{"compound": "cubic yttria", "system": "cobalt atom occupying an yttrium lattice site, charge +2, spin 3, on the Y site with 6 O at a mean 2.28 Å, about C1 symmetry, nucleus: Co with 4 O at 1.83 to 1.85 Å, part of the defect and with the most spin", "method": "DD-PBE0 on HSE06 geometries", "remark": "transition-metal guests' couplings missed their lab check; a lower, rearranged state exists; the orbital term is left out, and may be large", "⁵⁹Co Fermi contact coupling constant [MHz]": -143, "⁵⁹Co dipolar hyperfine term A_dip (A∥ = A_iso + 2A_dip) [MHz]": 1.26}